Calculated properties

Within rMS-RPBEl, a (100) slab of tetragonal SrAu2Sn2 intermetallic (P4/nmm) (t_film = 9.3 Å) (remark: doubtful: it includes the strain energy of another functional's geometry) is found to have a surface energy per unit area of 0.60 J m⁻².
Within DFT-r2SCAN, Zn_Ge^0 in trigonal yttrium palladium zinc germanide (Y3PdZn3Ge2) (P31m) (periodic cell with 54 atoms) is found to have an average nearest-neighbor outward relaxation at the defect site of -0.020 angstrom and a largest displacement of a host atom of 0.066 angstrom.
Within DFT-HSE06, Co_Pt (8-fold site) in trigonal Pt2AuZn7 intermetallic (P3m1) (on 1 of 6 sublattice sites) is found to have a density of states within about 0.4 eV of the Fermi energy of 0.288 states/eV per atom.
Ta_Nb (site 1 of 2) in hexagonal niobium zinc aluminum carbide (Nb4ZnAlC2) (P-6m2) (on 1 of 16 sublattice sites) was studied in DFT-HSE06, where its density of states within about 0.4 eV of the Fermi energy equals 0.355 states/eV per atom.
A (110) slab of cubic FeW3 intermetallic (Fm-3m) (t_film = 6.5 Å) was studied in rVV10, where its electron work function equals 5.05 eV.
A (010) slab of monoclinic hafnium manganese oxide (HfMnO4) (P2/c) (t_film = 5.1 Å) was studied in DFT-PBEsol (remark: not the ground state), where its surface energy per unit area equals 0.91 J m⁻².
Y_In in cubic indium nitride (F-43m) (on 1 of 16 sublattice sites) was studied in DFT-PBEsol, where its substitution energy equals -2.94 eV.
Nb_Ti^0 (site 2 of 4) in monoclinic C2 N2 Nb1 Ti3 (Pm) (32-atom supercell, referenced to the pure elements) was studied in DFT-r2SCAN, where its defect formation enthalpy ΔH_f equals 1.29 eV.
V_Zr^0 in monoclinic Br2 I2 Zr1 (C2/c) (periodic cell with 30 atoms) was studied in HSE06+D3(BJ) (remark: doubtful), where its calculated largest energy gap near the Fermi level equals 1.389 eV.
Within mBJ, rhombohedral Ca6 Co1 Mn2 Ni1 O12 (R32) (remark: not the ground state) is found to have a magnetic moment of 0.50 Bohr magnetons per atom.
Within DFT-PBEsol, the (11-20) surface of SrCa3Cu4 (P3m1) (6.2 Å film) is found to have an electron work function of 3.18 eV.
monoclinic tantalum molybdenum tungsten oxide (Ta4MoWO12) (C2/m) was studied in r2SCAN+D3(BJ)-ATM, where its calculated band gap equals 0.00 eV.
Within DFT-PBEsol, tetragonal Sc5IrNi4 intermetallic (P4/mmm) is found to have a volume per atom of 15.4 Å³ per atom.
rhombohedral titanium vanadium oxide (TiVO3) (R-3) was studied in DFT-HSE06, where its calculated largest energy gap near the Fermi level equals 1.770 eV, its calculated energy gap between occupied and unoccupied states equals 1.770 eV and its largest on-site spin moment equals 2.247 Bohr magnetons.
Within r2SCAN+rVV10, Cr_Mo (site 2 of 2) in hexagonal molybdenum vanadium selenide (Mo3VSe8) (P-6m2) (on 1 of 9 sublattice sites) (remark: doubtful) is found to have a lattice parameter a of 3.316 angstrom, a lattice parameter c of 25.96 angstrom, an average distance from the dopant site to its 6 nearest neighbors of 2.466 angstrom and a relative change in mean atomic volume of -0.302 %.
Within mBEEF, a (10-11) slab of rhombohedral La4ZnAl2 intermetallic (R-3m) (t_film = 4.5 Å) (remark: doubtful: it includes the strain energy of another functional's geometry) is found to have a surface energy per unit area of 0.86 J m⁻².